First-principles data

In experiments on CrAl3 (phase not stated), the formation enthalpy is -12 kcal/mol, or -0.13 eV/atom (298 K). Calculations on CrAl3 (I4/mmm, No. 139) with PET-OMat-S (machine-learned potential) (remark: not the ground state) yield a formation energy from the elements of -0.10 eV per atom.
Calculations on Ge7Si2C3 (P3m1) with WC (remark: doubtful: it includes the strain energy of another functional's geometry) yield a formation energy from the elements of 0.49 eV per atom.
With PET-OMAD-S (machine-learned potential), we obtain for Pb4SnSTe4 (I4/mmm, No. 139) a formation energy from the elements of -0.35 eV per atom.
With r²SCAN, we obtain for LaCo6As2 (P4/mmm, No. 123) (remark: doubtful) a formation energy from the elements of -0.38 eV per atom.
With r²SCAN, we obtain for Co3Pd2 (R-3m, No. 166) (FM) a formation energy from the elements of 0.08 eV per atom.
With GGA-PBEsol, we obtain for SrCoGaO6 (P-31c, No. 163) a formation energy from the elements of -1.35 eV per atom.
Calculations on Al4SnSe8 (R3m, No. 160) with GGA-PBEsol yield a formation energy from the elements of -0.71 eV per atom.
With MACE-MPA-0 (machine-learned potential), we obtain for TiCoC2 (P4/nmm, No. 129) a formation energy from the elements of -0.27 eV per atom.
With GGA-PBEsol, we obtain for MgAu2Ga (Fm-3m, No. 225) a formation energy from the elements of -0.39 eV per atom.
Calculations on SrPdSb2O6 (R3, No. 146) with r²SCAN yield a formation energy from the elements of -1.37 eV per atom.
Calculations on LaSrZn2Sn2 (P-3m1, No. 164) with r²SCAN yield a formation energy from the elements of -0.69 eV per atom.
With RPA@r2SCAN, we obtain for cubic antiperovskite Na3SeH a formation energy from the elements of -0.90 eV per atom.